Compound & Space group & Case & Theory & Remark & Density of states within about 0.4 eV of the Fermi level [states/eV per atom] \\
\hline
NbW$_3$S$_3$Se$_5$ & Cm & neutral vacant tungsten site (Va$_\text{W}$) (site 2 of 3), 24-atom host supercell & r2SCAN+rVV10 & doubtful: the cell, or its vacuum, may be too small for this result & 0.140 \\
Hf-V-Ga compound HfV$_2$Ga$_4$ & I4/mmm & - & r2SCAN meta-GGA & - & 0.425 \\